compound & theory & remark & distance to the closest Cu atom at the foot of the step [angstrom] & adatom Bader charge at the step's foot [e] & Hirshfeld spin moment, absolute value, at the step's foot [Bohr magnetons] \\
\hline
single Cu adatom at a close-packed step on Cu(100) with Ru in every other edge site & PBEsol & the added element's arrangement is assumed & 2.40 & 0.01 & 0.00 \\